Simulation summary

Compound  Space group  Theory  Density of electronic states g(E) within roughly 0.2 eV on either side of the Fermi level [states/eV per atom]  Mean Fermi velocity ⟨v_F⟩ [10⁵ m/s]
LiC  Fm3̄m, no. 225  PBEsol+D3(BJ)  0.559  5.540